Computed values

Mg3 S4 V1 [R-3m], temperature: 300; r²SCAN+rVV10; r2SCAN BTE 4ph share of heat-carrying phonon scattering at T = 300 K 14.0 %; κ-weighted median phonon MFP (r2SCAN, BTE, 300 K) 16.1 nm
Ca4CdO5 [I4/m]; r²SCAN; electron density-of-states effective mass 0.42 m₀; hole density-of-states effective mass 8.84 m₀; smallest vertical gap to the next band up among states near the conduction band edge 2.38 eV; effective electron mass m_n* in the direction of lowest mass 0.43 m₀; maximum directional electron effective mass 0.45 m₀; absolute CBM offset between spin channels 0.00 eV
Ba2 K2 Sb2 Te2 Zr1 [P21/c]; r²SCAN; mean atomic volume 44 Å³ per atom
sulvanite-type Cu3TaS4 [P-43m], temperature: 300; Boltzmann equation in the hybrid HSE06; κ_l,avg (HSE06, T = 300 K) 4.9 W/(m·K); lattice thermal conductivity along the least conductive direction at 300 K (BTE, HSE06) 4.95 W/(m·K); κ_L anisotropy (max/min) at 300 K from the HSE06 phonon BTE 1.00; average phonon broadening relative to mode frequency at 300 K from the BTE with the HSE06 hybrid functional 2.81 %; off-diagonal share of the lattice thermal conductivity at 300 K in an HSE06 BTE calculation 1.99 %